{"formula": "gas-phase abstraction pathway from RuH2(PF3)4 + NH2 to RuH(PF3)4 + NH3", "xc": "ωB97X-D3(BJ)", "reacting Ru-H bond length in reactant 1 [angstrom]": 1.63, "Ru–H Mayer bond order in the first reactant (reacting bond)": 0.80, "Hirshfeld charge of Ru in the first reactant [e]": -0.03}